First-principles data

Formula, Symmetry, Functional, Remark, Result
RhMo₇Se₁₆, "P1, triclinic", HSE, -, theoretical band gap 0.72 eV
filled skutterudite PrRu₄As₁₂, -, r²SCAN, -, calculated density 7.70 g/cm³; energy above the convex hull of competing phases 1 meV atom⁻¹; DOS at the Fermi level 0.39 per eV per atom
(100)-oriented cubic RuO₄ surface, -, r²SCAN, -, E_surf 0.07 J/m^2
Ca16Cr15NbO48, P-1, r2SCAN+U, the magnetic order is undecided, total magnetic moment per atom 0.09 μ_B/atom